First-principles data

We ran r2SCAN + a Boltzmann size-effect model on orthorhombic YPd intermetallic [Cmcm] ((101) top surface, current along [10-1], single crystal with fully diffuse surfaces) (remark: not checked against measurements; its bulk resistivity comes from a calculation that missed its lab check) and found that its thin-film resistivity at 295 K and 5 nm thickness is 26.4 μΩ cm, its thin-film resistivity at 295 K and 10 nm thickness is 19.7 μΩ cm and its thin-film resistivity at 295 K and 20 nm thickness is 16.0 μΩ cm.